Calculated properties

formation of SiH3(NH2) and Si(OH)3(OOH) from H2O2 and Si(OH)3(NHSiH3) in aqueous solution, undissociated molecules at 1 mol/L in pure water, no explicit solvent; ωB97M-V/SMD//B3LYP-D4 (remark: checked against only a few measurements); Gibbs energy of reaction at 25 °C: -13.7 kJ/mol; electronic energy of reaction: -7.6 kJ/mol